Computed values

a-In-Ga-O (cation ratio In:Ga = 1:2), O atom (neighbours Ga at 1.86 Å (which has 5 O), Ga at 1.93 Å (5 O), In at 2.44 Å (6 O); 2.87 Å from the defect) at an O vacancy (charge +2; the missing O was bonded to 1 In and 2 Ga; nearest metals Ga at 2.1 Å, Ga at 2.4 Å, Ga at 2.8 Å, In at 3.2 Å and Ga at 3.4 Å), spectral broadening 1 eV, measured ZnO peak used as the energy calibration standard by r2SCAN with a full core hole (remark: such values missed their lab check; a learned potential made the glass; includes a lasting rearrangement of the glass) => onset energy of the oxygen K-edge NEXAFS spectrum at the 0.25 Mb level 531.34 eV, O K-edge XAS centroid (528–548 eV) 538.36 eV, energy of the 1st of 4 peaks in the oxygen K-edge X-ray absorption spectrum 532.6 eV, energy of the 2nd of 4 peaks in the O K-edge XANES 536.0 eV, O K-edge photoabsorption peak location (no. 3 of 4) 538.2 eV, energy position of peak 4 of 4 in the O K-edge X-ray absorption near-edge structure 547.0 eV
a-Ga-Zn-O (cation ratio Ga:Zn = 1:5), O atom (neighbours Zn at 1.95 Å (which has 4 O), Zn at 1.96 Å (4 O), Zn at 2.01 Å (4 O), Zn at 2.07 Å (4 O)), quenched structure 6, no defects, broadening of 1 eV, energy axis shifted so the ZnO peak matches experiment by r2SCAN with a full core hole (remark: such values missed their lab check; a learned potential made the glass) => onset energy of the oxygen K-edge NEXAFS spectrum at the 0.25 Mb level 531.95 eV, O K-edge XAS centroid (528–548 eV) 538.60 eV, energy of the 1st of 3 peaks in the oxygen K-edge X-ray absorption spectrum 534.2 eV, energy of the 2nd of 3 peaks in the O K-edge XANES 537.6 eV, O K-edge photoabsorption peak location (no. 3 of 3) 540.5 eV
a-In-Ga-O (cation ratio In:Ga = 1:5), O atom (neighbours Ga at 1.82 Å (which has 4 O), Ga at 1.86 Å (4 O), In at 2.23 Å (6 O)), quenched structure 3, no defects, broadening of 1 eV, energy axis shifted so the ZnO peak matches experiment by r2SCAN with a full core hole (remark: such values missed their lab check; a learned potential made the glass) => onset energy of the oxygen K-edge NEXAFS spectrum at the 0.25 Mb level 532.72 eV, O K-edge XAS centroid (528–548 eV) 538.54 eV, energy of the 1st of 3 peaks in the oxygen K-edge X-ray absorption spectrum 534.7 eV, energy of the 2nd of 3 peaks in the O K-edge XANES 537.8 eV, O K-edge photoabsorption peak location (no. 3 of 3) 539.7 eV
underdense amorphous InGaZnO4 of density 5.24 g/cm³, O atom (neighbours Ga at 1.84 Å (which has 4 O), Ga at 1.97 Å (5 O), Zn at 2.03 Å (5 O), In at 2.64 Å (5 O); 2.25 Å from the defect) at an O vacancy (charge +2; the missing O was bonded to 1 In and 2 Ga; nearest metals Ga at 2.0 Å, In at 2.6 Å, Zn at 2.8 Å, Ga at 2.8 Å and Ga at 3.2 Å), spectral broadening 1 eV, measured ZnO peak used as the energy calibration standard by LAK with a full core hole on r2SCAN geometries (remark: such values missed their lab check; a learned potential made the glass; includes a lasting rearrangement of the glass) => onset energy of the oxygen K-edge NEXAFS spectrum at the 0.25 Mb level 532.13 eV, O K-edge XAS centroid (528–548 eV) 538.69 eV, energy of the 1st of 2 peaks in the oxygen K-edge X-ray absorption spectrum 534.0 eV, energy of the 2nd of 2 peaks in the O K-edge XANES 539.9 eV